Calculated properties

We ran harmonic transition-state theory on RPBE//rev-vdW-DF2 on HCO* → CH* + O*, Al/Cu-terminated θ-CuAl2(101) and found that its log10 of the site-normalized backward rate constant in s⁻¹ at unit coverages, 300 °C is -0.9.
When the elementary step cyclo[C(CH3)(SiI3)CHCHCHCH]* → MeCp* + SiI3* on ScSi(010) with mixed Sc/Si termination (cell axes ordered c < a < b) is calculated with harmonic transition-state theory on optB88-vdW//rev-vdW-DF2 (remark: the same calculation in rev-vdW-DF2 missed its lab check on barriers; it probably has a faster way to split; only an estimate, as no saddle converged; a reactant or product has no intact minimum), the log10 of the site-normalized backward rate constant in s⁻¹ at unit coverages, 300 °C is -17.0.
We ran harmonic transition-state theory on rev-vdW-DF2 on the reaction Al(CH3CH(CH2)CH3)2(EtCp)* → Al(CH3CH(CH2)CH3)2* + (EtCp)* on Al-terminated NiAl(100) (remark: this method missed its lab check on barriers; the path may not begin at the reactant's pose; further bonds break past the saddle) and found that its log10 of the site-normalized backward rate constant in s⁻¹ at unit coverages, 300 °C is -1.3 and its log10 of the reactive sticking probability at 300 °C is 0.0.
We ran harmonic transition-state theory on rev-vdW-DF2 on the Cl-transfer step SiCl3N(C(CH3)(NCH(CH3)2))(CH(CH3)2)* → SiCl2N(C(CH3)(NCH(CH3)2))(CH(CH3)2)* + Cl* on the Ni/Si-terminated NiSi(010) surface (axes b < a < c) (remark: this method missed its lab check on barriers) and found that its log10 of the site-normalized backward rate constant in s⁻¹ at unit coverages, 300 °C is -4.7 and its log10 of the reactive sticking probability at 300 °C is -1.3.